{"compound": "Sn5GeSi5C", "space_group": "Cm", "method": "DFT-PBEsol", "energy of mixing from Sn6Si5C and Ge6Si5C in the Cm structure [meV/atom]": 21.18}